Computed values

With r²SCAN, we obtain for the recoil ejection of SiF2 from the surface of rearranged form of amorphous SiO2 with OH, then modified (added HF: 2.8 per nm²) (kick along the outward normal to the group SiF2 as a whole, which has 2 Si-O bonds to the surface and whose Si lies 3.09 Å below the highest atom, 1.45 nm² cell at 0 K) (remark: a learned potential made the glass) a ⟨d(Si-O)⟩ to the surface before the kick of 1.60 angstrom, an average intra-group Si-F bond length before the kick of 1.58 angstrom, a net Bader charge on the group before the kick of 1.57 e, an atoms-in-molecules (AIM) charge on the kicked Si before the impulse of 3.25 e and a mean Bader charge on the bonded O neighbors before the kick of -1.62 e.